First-principles data

| compound | case | method | remark | decimal log of the ratio of uptake rates on Ru(0001) and on OH-terminated Si₃N₄ at 150 °C |
|---|---|---|---|---|
| bare Ru(0001) versus β-Si3N4(0001) with 6.0 OH and 6.0 NH per nm² | initial uptake of tricarbonyl(trimethylenemethane)ruthenium with no inhibitor, precursor at 10 Pa | transition-state theory on optB88-vdW//r2SCAN+rVV10 (no better than guessing on published processes) | r2SCAN+rVV10 missed its lab check on sticking probabilities; first steps on ideal surfaces, not a film's selectivity; the slab has a lower form; this approach missed its lab check on selectivity; uptake on Ru(0001) may be too high; uptake on hydroxylated Si3N4 may be too low | 12.8 |